hybrid DFT (HSE06) gives the monoclinic Ag3Al (100) surface (C2/m) (slab thickness = 10.0 Å) (remark: doubtful: it includes the strain energy of another functional's geometry) a surface energy per unit area of 1.0 J/m2.
DFT (r2SCAN) predicts that the (110) surface of Y4Au3Zn (P4/mmm) (5.0 Å film) has an average nearest-neighbour interatomic distance of 2.896 Å, a vertical distance between the film's topmost and bottommost nuclei of 2.573 Å and a minimum interatomic distance of 2.864 Å.
SG4 predicts that monoclinic Sr2Pt2AlGa3Si2 (C2) has a density of electronic states g(E) within roughly 0.4 eV on either side of the Fermi level of 0.390 states/eV per atom and a formation energy referenced to the I4mm phases of SrPtAl2Si and SrPtGa2Si of 3.232 meV per atom.
DFT (LDA) predicts that Ga_Si (next to 2 Ge and 2 Si) in monoclinic Sn5Ge3Si4 (Pm) (1/8 substitution) has a density of electronic states g(E) within roughly 0.4 eV on either side of the Fermi level of 0.141 states/eV per atom.